First-principles data

formula & symmetry & system & theory & remark & result \\
\hline
columbite-type tin dioxide & - & Mn$_\text{Sn}$ defect, 25% Mn doping & PBEsol & - & net spin magnetisation per cell 3 μ_B; highest spin moment of any atom 2.493 μ_B \\
orthorhombic Ca$_{3}$MnN$_{3}$ (calcium manganese nitride) & Cmcm, No. 63 & O$_\text{N}$ defect (5-fold site), on 1 of 12 sublattice sites & r²SCAN+rVV10 & - & net spin magnetisation per cell 1 μ_B; highest spin moment of any atom 2.401 μ_B \\
spinel VMg$_{2}$O$_{4}$ & - & Pb$_\text{V}$ defect, on 1 of 4 sublattice sites & HSE06 & - & net spin magnetisation per cell 2.109 μ_B; highest spin moment of any atom 0.949 μ_B \\
delafossite silver indium oxide & R-3m, No. 166 & Fe$_\text{In}$ defect, on 1 of 7 sublattice sites & r²SCAN & doubtful: the run may have ended in a false, metastable or unconverged electronic or spin state & net spin magnetisation per cell 1.074 μ_B; highest spin moment of any atom 1.053 μ_B \\
CaPdO3 & Cmcm & neutral Pd-on-Ca antisite, 30-atom cell & PBEsol & - & net spin magnetisation per cell 2 μ_B; highest spin moment of any atom 0.806 μ_B \\
rhombohedral CrTi$_{2}$NbN$_{4}$ (chromium titanium niobium nitride) & R3m, No. 160 & N$_\text{i}^{×}$ defect, 32-atom simulation cell & r²SCAN & doubtful & net spin magnetisation per cell 9.715 μ_B \\
tetragonal LiVN$_{2}$ (lithium vanadium nitride) & I-42d, No. 122 & Sn$_\text{V}$ defect, on 1 of 10 sublattice sites & PBEsol & - & net spin magnetisation per cell 0.999 μ_B; highest spin moment of any atom 0.063 μ_B \\
cubic silver tetracyanoborate (AgBC$_{4}$N$_{4}$) & P-43m, No. 215 & Al$_\text{N}$ defect, on 1 of 16 sublattice sites & LDA & - & net spin magnetisation per cell 2 μ_B; highest spin moment of any atom 1.627 μ_B \\